Simulation summary

compound	system	functional	remark	result
low-cristobalite SiO2(101) (single-silanol coverage: 4.9 nm⁻²)	band of the Si-O stretch of OH bonded to Si (mixed with the motion of the slab's own bonds; the lower in wavenumber of 2 such; one mode per cell) at the reacting site before the step Hf-O-H* + SiMe3(NMe2) → Hf-O-SiMe3* + HNMe2 (earlier: HfCl4 binds at O-H and loses Cl as HCl, then H2O replaces the grafted group's Cl with OH, releasing HCl (three times)), 1.6 nm² surface cell	rev-vdW-DF2	not checked against measurements	infrared band strength per cell for out-of-plane polarisation 46 km/mol
amorphous Si3N4 with 4.3 NH2/nm² and 4.3 NH/nm²	band of the symmetric N-H stretch of weakly hydrogen-bonded NH2 bonded to Si (one mode per cell) at the reacting site before the step N-H* + HfCl4 → N-HfCl3* + HCl, 1.2 nm² surface cell	PBEsol	not checked against measurements; one small patch, and a learned potential made the glass	infrared band strength per cell for out-of-plane polarisation 5.2 km/mol
H/Si(100)-(2×1) at 1 ML coverage (one H on each dimerized Si)	band of the N-C stretch of CH3 bonded to N (one mode per cell) at the reacting site after the step Si-H* + Hf(NEtMe)4 → Si-NEtMe* + HfH(NEtMe)3, 1.2 nm² surface cell	PBEsol	not checked against measurements; the product may have lower forms; rough, from few k-points	in-plane infrared intensity Ix + Iy per cell 63 km/mol